Calculated properties

Calculations on Pm on Ca's site in CaGa2O4 (space group P21/c) (site 4e at 0.46 0.24 0.15, in the growth that favours it most) with r²SCAN with HSE06 band edges (remark: further charges may be stable) yield a formation energy with Fermi level in mid gap of -0.73 eV.

Calculations on Ba on Au's site in Ba4AgAuO6 (space group Cmcm) (in the growth that favours it most) with r²SCAN with HSE06 band edges (remark: further charges may be stable) yield a formation energy with Fermi level in mid gap of 2.24 eV.

Calculations on Gd on Ba's site in Ba2MgGa2P4 (space group C2/m) (in the growth that favours it most) with r²SCAN with HSE06 band edges yield a formation energy with Fermi level in mid gap of 1.22 eV.

Calculations on the O_Se defect in paraguanajuatite (bismuth triselenide) (site 6c at 0 0 0.21, in the growth that favours it most) with r²SCAN+rVV10 with HSE06 band edges yield a formation energy with Fermi level in mid gap of 1.02 eV.

With r²SCAN with HSE06 band edges, we obtain for V on Ga's site in Na2Ga2GeO6 (space group C2/m) (in the growth that favours it most) a formation energy with Fermi level in mid gap of 0.24 eV.

Calculations on tellurium-site vanadium in potassium tellurite (space group P-3) (in the growth that favours it most) with r²SCAN with HSE06 band edges yield a formation energy with Fermi level in mid gap of 0.91 eV.

With r²SCAN with HSE06 band edges, we obtain for the Nb_La defect in fergusonite lanthanum niobate (in the growth that favours it most) a formation energy with Fermi level in mid gap of 0.12 eV.

With r²SCAN with HSE06 band edges, we obtain for the Mo_Te defect in β-tellurium trioxide (in equilibrium with the phases into which the crystal would decompose) a formation energy with Fermi level in mid gap of 0.43 eV.

Calculations on the Na_Cd defect in Na₄CdU₃N₈ (space group R-3m) (in equilibrium with the phases into which the crystal would decompose) with r²SCAN with HSE06 band edges yield a formation energy with Fermi level in mid gap of -0.54 eV.

With r²SCAN with HSE06 band edges, we obtain for the Na_Ba defect in NiAs-type barium monoxide (space group P6₃/mmc) (in the growth that favours it most) a formation energy with Fermi level in mid gap of -0.17 eV.

With r²SCAN with HSE06 band edges, we obtain for the Mn_Sn defect in tin(II) oxide carbodiimide (space group Pccn) (in equilibrium with the phases into which the crystal would decompose) a formation energy with Fermi level in mid gap of 0.86 eV.

Calculations on the Mn_Cu defect in Cu₂GaAlSe₂S₂ (space group C2) (site 2a at 0 0 0, in the growth that favours it most) with r²SCAN with HSE06 band edges yield a formation energy with Fermi level in mid gap of 0.49 eV.

With r²SCAN with HSE06 band edges, we obtain for the N_F defect in strontium nitride fluoride (space group Fd-3m) (in the growth that favours it most) (remark: further charges may be stable) a formation energy with Fermi level in mid gap of 1.24 eV.

With r²SCAN+rVV10 with HSE06 band edges, we obtain for the S_F defect in L-antimony(III) oxyfluoride (in the growth that favours it most) (remark: further charges may be stable) a formation energy with Fermi level in mid gap of 0.62 eV.

Calculations on Zn on Mg's site in MgCd2ZnO4 (space group Imma) (in the growth that favours it most) with r²SCAN with HSE06 band edges yield a formation energy with Fermi level in mid gap of 0.12 eV.

Calculations on Hf on Si's site in alpha-quartz SiO2 (space group P3221) (in the growth that favours it most) with r²SCAN with HSE06 band edges yield a formation energy with Fermi level in mid gap of 1.77 eV.